formula; space group; case; theory; remark; formation energy [eV]
BaPd2Bi3; R-3m, #166; neutral interstitial N atom (N_i), 24-atom cell, from the pure elements; TM; doubtful: it includes the strain energy of another functional's geometry; 2.9
Cr3Al4; I4/mmm; neutral Al vacancy (next to 8 Al and 6 Cr), 35-atom cell, Cr-rich; DFT (PBEsol); -; 2.2
Bi4SeS2; R-3m; neutral S-on-Se antisite, 28-atom cell, from the pure elements; r2SCAN+D4; doubtful: it includes the strain energy of another functional's geometry; -0.1
ScAl2Si; I-4m2, #119; neutral Al antisite on the Si site (Al_Si), 36-atom cell, from the pure elements; DFT (PBEsol); -; 0.3